Computed values

Crystal & Symmetry & System & Functional & Remark & Result \\
\hline
Mo substituted at Ni sites of the NiAl/bcc Ta (110)/(110) coincidence interface & - & one solute atom per 0.70 nm², matched at 2:3 surface cells, rotated by 0°, Ta strained by 0.1% and 0.1% & RPBE & not checked against measurements; an idealized interface, with no sites tried inside the Ta & segregation energy at the most stable site, relative to a substitutional site in bulk NiAl (negative = favorable segregation) -0.57 eV \\
monoclinic HfO$_2$ & P2$_1$/c & nearest-neighbor La$_{Hf}$–Li$_{i}$ pair, in its lowest form at each charge & HSE06 & the supercell may bias an open shell's anisotropy; not checked against measurements & algebraically smallest eigenvalue of P$_{ij}$, the elastic dipole tensor, in the +1 charge state with E$_F$ at the valence-band edge (positive if the crystal expands) 17.8 eV; intermediate principal component of the defect elastic dipole in charge state +1, Fermi energy at the valence-band maximum, positive for a defect that expands the host 29.0 eV; elastic dipole tensor, max. principal value (q = +1, E$_F$ at VBM, > 0 for expansion) 33.4 eV \\
freestanding (110)-oriented rutile TiO$_2$ (P42/mnm) film 6 cation layers thick & - & 2×1 cell, bare, doped with 1 Hf for Ti per 38 Å² cell, dopants in the outermost cation layer & one-shot HSE06 on r²SCAN+rVV10 orbitals and geometries & the same calculation in r2SCAN+rVV10 missed its lab check & segregation energy from the film's middle (negative if favorable) 0.099 eV per Hf \\
bilayer of GaSe-type In2SSe (S-In-In-Se from the bottom) sliding from AbbA BaaB to AbbA CbbC stacking & - & sites lettered from the bottom, anions in capitals & HSE06-D3(BJ) on r²SCAN+rVV10 geometries & not checked against measurements & Δ(V$_{vac}$,top − V$_{vac}$,bottom) 22.4 mV; switchable 2D sheet polarization (half the size of the change in dipole per area normal to the plane) 0.099 pC/m \\